Calculated properties

At the PBE0-1/3 level, Ag2HgSnS3Se in Cm (+2% uniaxial strain along [010], other dimensions held) shows a calculated Eg of 1.98 eV.
At the MN12-SX level, Al2SSe2 in Imm2 (on the lattice of Ga2SSe2) shows a calculated Eg of 3.31 eV.